Formula & Space group & System & Theory & Remark & E$_{surf}$ [J/m2] \\
\hline
hexagonal Au$_{2}$SnBi & P$\bar{6}$m2, #187 & (11$\bar{2}$0) surface, slab thickness = 4.5 Å & HSE06 & doubtful: it includes the strain energy of another functional's geometry & 0.5 \\
tetragonal Sr$_{4}$Au$_{2}$N & I4/mmm, #139 & (100) surface, slab thickness = 7.6 Å & HSE06 & doubtful: it includes the strain energy of another functional's geometry & 0.5 \\